First-principles data

1. threefold-coordinated F in 3 nm HfO2 on 1.6 nm SiO2 with a −0.2 V dipole: r2SCAN (Freysoldt) binding energy 0.000 eV, threshold drift as log₁₀(ΔVTH/1 mV) -0.268, log₁₀ of the gate current density Jg in A/cm² -4.70, log10 RTS noise [µV] 2.27